First-principles data

r²SCAN+rVV10 predicts that a bilayer of boron phosphide on MoSSe (S-Mo-Se from the bottom) with its upper layer shifted 5/6 of the cell's long diagonal from AbA Ab stacking (sites lettered from the bottom, anions in capitals, strained to a common lattice, AbA Bc is at 1/3) (remark: not checked against measurements) has an energy relative to AbA Bc stacking of 39.26 meV per unit cell, an interlayer distance between facing atomic planes of 3.743 Å and an electrostatic potential difference (vacuum above minus vacuum below) of 851.4 mV.